DFT results

LDA predicts that V$_{\mathrm{In}}$ (q = 0) in AlInCu$_2$O$_4$ (C2/m) (32-atom supercell, elemental reference states) (remark: doubtful: it includes the strain energy of another functional's geometry) has a defect formation energy of 5.5 eV.